formula, system, theory, remark, result
a-InGaZnO (In:Ga:Zn = 5:1:6) with one O atom replaced by N, "O site with d(O–Ga) = 1.83 Å, d(O–Zn) = 1.90 Å, d(O–In) = 2.20 Å in the defect-free cell", DD-PBE0, "a learned potential made the glass; not checked against measurements, and a related check on crystals missed; one site in one model", transition level (+1/-1) below E_c 0.32 eV; transition level (+1/-1) above E_v 2.45 eV
diamond cubic silicon, "In–vacancy pair (V(Si)–In(Si)), charge -2, spin 1/2, about C2h symmetry, nucleus: Si with 4 Si at 2.36 to 2.38 Å, 3.94 Å from the atom with the most spin, mean of 4 alike", PBEsol on HSE06 geometries, -, spin density integrated over the atom's Voronoi cell 0.008 electrons
an isolated pair of neutral He and Ta atoms, lowest electronic state found, scalar-relativistic r2SCAN, -, highest occupied orbital eigenvalue ε_H at 0.1 Å -4.66 eV; highest occupied orbital eigenvalue ε_H at 0.125 Å -4.68 eV; highest occupied orbital eigenvalue ε_H at 0.15 Å -4.73 eV; highest occupied orbital eigenvalue ε_H at 0.2 Å -4.84 eV; highest occupied orbital eigenvalue ε_H at 0.25 Å -4.64 eV; highest occupied orbital eigenvalue ε_H at 0.3 Å -4.42 eV
gas-phase CoH(CO)3⁺ production via e⁻ + CoH(CO)4 → CoH(CO)3⁺ + CO + 2e⁻, -, PBE0-D3(BJ)//ωB97X-D3(BJ), not checked against measurements; the double hybrid and the other functionals disagree, thermodynamic threshold energy at 0 K 9.02 eV
gas-phase dissociative electron attachment e⁻ + WOF4(OMe2) → WOF4⁻ + Me2O, -, r2SCAN-D4//ωB97X-D3(BJ), not checked against measurements, thermodynamic threshold energy at 0 K -1.17 eV
BH2OCH(CH2N(CH3)2)(CH3)(ad) on the copper (111) crystal face, -, detailed balance with unit sticking on r2SCAN+rVV10//rev-vdW-DF2, the same calculation in rev-vdW-DF2 missed its lab check on binding energies, log10(k_des/s⁻¹) at 200 °C 6.0; log10(k_des/s⁻¹) at 300 °C 7.9; log10(k_des/s⁻¹) at 400 °C 9.3
bare MgO(100) slab, "etch step *Mg + *OH + HBr(g) → *Mg-Br + H2O(g) (HBr turning OH into H2O; once the site has reacted with 1 HBr), simulation box with 1.41 nm² in-plane area", HSE06-D3(BJ)//r2SCAN+rVV10, -, "calculated E_g of the thin slab before reaction, surface states included 4.47 eV; slab HOMO energy vs. vacuum before the reaction step -6.67 eV; lowest unoccupied level of the slab relative to the vacuum level before reaction -2.19 eV; calculated gap between the highest occupied and lowest unoccupied levels of the thin slab at the TS, including surface states 4.32 eV; calculated thin-slab band gap including surface states after the reaction step and removal of any gaseous product 3.77 eV; top of the slab's occupied states relative to vacuum at the end of the step, with any evolved gas removed -6.27 eV"
bare Ag(111) surface, "ordered monolayer of the phosphonic acid C8H19O3P (R-PO(OH)2 → RPO3H* + ½ H2, R = octyl), coverage 3.47 molecules nm⁻², 1 per surface cell", rev-vdW-DF2, not checked against measurements, "per-molecule reaction energy ΔE_r (from the uncoated surface and gaseous reactant, ΔE_r < 0 favorable) -1.65 eV; reaction energy per unit area relative to the uncoated surface and gas-phase molecules (negative = favorable) -5.7 eV/nm²; work function of the surface without the monolayer 4.81 eV"